Q: What does r2SCAN-D4//ωB97X-D3(BJ) give for the gas-phase oxidative addition of HCl to the rhodium complex Rh(hfac)(CO), yielding RhH(hfac)Cl(CO) (hfac: hexafluoroacetylacetonate) (remark: the same calculation in ωB97M-V missed its lab check on activation energies)?
A: The relative enthalpy ΔH of the singlet TS in step 1 of 2 at 298 K (separated reactants as zero) is -88.9 kJ mol⁻¹.

Q: What does hybrid DFT (HSE06) give for the F_O-La_Hf associate in ordered Hf0.5Zr0.5O2 (space group Pc, #7) (polar orthorhombic phase, Hf and Zr in alternate (001) planes, charge +1, spin 1/2, on the O site with 1 Hf and 2 Zr at a mean 2.11 Å, about C1 symmetry, nucleus: La with 7 O at 2.29 to 2.98 Å and 1 F at 2.45 Å, part of the defect, 2.32 Å from the atom with the most spin) (remark: a lower, rearranged state exists; the isotropic part lacks core polarization)?
A: The smallest-magnitude principal value of the ¹³⁹La hyperfine tensor is 63.1 MHz, the intermediate-magnitude principal value of the ¹³⁹La hyperfine tensor is 63.9 MHz and the eigenvalue of the ¹³⁹La hyperfine interaction tensor with the largest absolute value is 207 MHz.

Task: estimate the hybrid DFT (HSE06) result for the F_O-P_Si associate in disilicon dinitride oxide (space group Cmc21, #36) (spin-1/2 center with charge +1 and roughly C1 symmetry).
Answer: sum of F atomic spin populations 0.00 electrons, sum of N atomic spin populations 0.38 electrons, sum of O atomic spin populations 0.06 electrons, sum of P atomic spin populations 0.53 electrons and sum of Si atomic spin populations 0.03 electrons

Task: estimate the r2SCAN+rVV10 result for a 6-layer stack of BN in Ab Ca Ab Bc Ab Bc stacking (stacking listed bottom to top, anions in uppercase) (remark: not checked against measurements).
Answer: difference in mean electrostatic potential at the atomic sites (layer 2 minus layer 1, counted from the bottom) -90.5 mV, number of electrons transferred per unit area from layer 1 to layer 2 above it 3.00 ×10¹² cm⁻², difference in mean electrostatic potential at the atomic sites (layer 3 minus layer 2, counted from the bottom) 123.3 mV, number of electrons transferred per unit area from layer 2 to layer 3 above it -3.27 ×10¹² cm⁻², difference in mean electrostatic potential at the atomic sites (layer 4 minus layer 3, counted from the bottom) 120.9 mV and number of electrons transferred per unit area from layer 3 to layer 4 above it -3.26 ×10¹² cm⁻²